compound  case  theory  remark  result
V_N+H near the h-BN/1L-MoS2 interface  1.8 Å into the h-BN from interface 1  r²SCAN+rVV10  one site in one model; includes a wider rearrangement of the stack; not checked against measurements  binding energy (positive if bound) relative to a free H atom (Fermi level at the VBM of monolayer MoS2) 2.74 eV
4H-SiC  substitutional P on the Si site complexed with substitutional Cl on the C site, 4H polytype, charge 0, on the C site with 4 Si at 1.88 to 1.90 Å and the Si site with 4 C at 1.89 to 1.90 Å, atom: P with 3 C at 1.81 Å and 3 Si at 2.47 Å, part of the defect  HSE06 ΔSCF on r²SCAN geometries  such values missed their lab check, which had only other elements  core-level P 2p binding-energy shift (relative to P on Si's site at charge +1) -2.07 eV
one boron atom introduced into the amorphous Ti35Al15N50 structure  one supercell, rate-limiting saddle of the lowest-barrier percolating path, N at 1.36 Å and Ti at 2.14, 2.21 and 2.40 Å nearby, without ZPE  RPBE on rescaled r²SCAN geometries  not checked against measurements; the glass itself settled at a site, which makes this unsure; the glass itself settled at a saddle, which makes this unsure; a most stable site has a host atom moved to another place, and a lower one may have been missed; for H in metallic glasses such barriers are mostly above the measured ones; a learned potential made the glass  activation energy of diffusion 3.12 eV
amorphous Ga-Zn oxide (Ga:Zn = 2:1)  Zn atom (bonded to 4 O; 2.46 Å from the defect) at interstitial H (charge +1; as a hydroxyl; nearest metals Ga at 2.4 Å, Zn at 2.5 Å, Ga at 2.5 Å, Ga at 2.6 Å and Zn at 3.3 Å)  HSE06 on r²SCAN geometries  such values missed their lab check; a learned potential made the glass  quadrupole coupling C_Q of ⁶⁷Zn 8.7 MHz
oxygen vacancy with an added hydrogen atom near the interface of amorphous Al2O3 deposited on β-Ga2O3(-201)  z = 5.0 Å into amorphous Al2O3, with z = 0 at interface 1  r2SCAN meta-GGA  one site in one model; the passivant doesn't stay bonded at the defect; the same calculation in HSE06 missed its lab check  transition level above valence band of β-Ga2O3 (+3/+1) 2.21 eV
interstitial H in amorphous Ga-Zn oxide (Ga:Zn = 5:1)  174-atom sample no. 2  HSE06 (relaxed in HSE06) + transition-state theory with r²SCAN prefactors  a learned potential made the glass; the activation energy is too high, to judge by measurements  log10 of the defect's diffusivity in cm²/s (at 100 °C, Fermi level at the conduction band minimum, with trapping at charge -1) -14.8; log10 of the defect's diffusivity in cm²/s (at 200 °C, Fermi level at the conduction band minimum, with trapping at charge -1) -12.0; log10 of the defect's diffusivity in cm²/s (at 300 °C, Fermi level at the conduction band minimum, with trapping at charge -1) -10.3; log10 of the defect's diffusivity in cm²/s (at 400 °C, Fermi level at the conduction band minimum, with trapping at charge -1) -9.2
beta-Ga2O3  vacant O site complexed with substitutional Li on the Ga site, Ga site with 4 O neighbours at a mean 1.84 Å and O site with 3 Ga neighbours at a mean 1.91 Å, magnetic moment 1 μ_B at q = +1 and 0 μ_B at q = 0  HSE06 hybrid DFT  such values missed their lab check  relaxation energy (charge +1, from the geometry of charge 0) 1.05 eV; Huang Rhys factor (charge +1, from the geometry of charge 0) 25; effective phonon energy (charge +1, along the +1/0 configuration coordinate) 35 meV; relaxation energy (charge 0, from the geometry of charge +1) 1.37 eV; Huang Rhys factor (charge 0, from the geometry of charge +1) 31; effective phonon energy (charge 0, along the +1/0 configuration coordinate) 39 meV
hydroxylated (-111)-oriented monoclinic HfO2 surface with 2.3 × 10¹⁴ terminal and 2.3 × 10¹⁴ bridging OH per cm²  band of the bend of OH bonded to Ga and Hf (the lower in wavenumber of 2 such; one mode per cell) at the reacting site after the step O-H* + GaEt3 → O-GaEt2* + C2H6, lateral cell size 1.3 nm²  DFT (PBEsol)  such values missed their lab check in r2SCAN+rVV10; the product may have lower forms  harmonic wavenumber 593 cm-1
second intermediate in the aqueous cleavage of the Ge-O bond of Ge(OH)3-OSiH3 (a cluster model of SiGe's oxide) by OH⁻  4 further explicit waters, etchant at 1 mol/L, associative path; at this point: adduct  B3LYP-D4/C-PCM  -  Ge-O distance (bond to the leaving group) 1.913 Å
one Pb atom on free-standing monolayer 1H-MoS2 with a 21.8° tilt boundary of pentagons and heptagons, with Mo-Mo bonds  -  RPBE on r²SCAN+rVV10 geometries  not checked against measurements  barrier to pass through the sheet from where it lands 4.81 eV
amorphous SiO2 with 4.1 OH per nm²  surface O atom (bonded to H and Si, and to Al of the adsorbate; donating an H bond to O; 0.9 Å below the adsorbate-free surface's top heavy atom) beside the adsorbed product of the step O-H* + AlMe2(OiPr) → O-AlMe(OiPr)* + CH4, coverage 0.69 per nm²  r²SCAN+rVV10  one small patch, and a learned potential made the glass; the surface is metastable, as it has a lower form; the product may have lower forms  bond length O-H 0.99 Å; bond length O-Si 1.67 Å; bond length O-Al (to the adsorbate) 1.90 Å; hydrogen-bond length from H to its acceptor (donated to O) 1.80 Å
the reaction SiIOCH(CH3)2* → CH3CH(CH3)O* + SiI* on Si/Ti-terminated C54-TiSi2(131) (axes a < b < c)  -  harmonic transition-state theory on r²SCAN+rVV10//rev-vdW-DF2  the same calculation in rev-vdW-DF2 missed its lab check on barriers  log10 of the forward rate constant in s⁻¹ (200 °C) 7.9; log10 of the forward rate constant in s⁻¹ (300 °C) 8.8; log10 of the forward rate constant in s⁻¹ (400 °C) 9.4; log10 of the backward rate constant in s⁻¹ (300 °C, per site at unit coverages) 6.6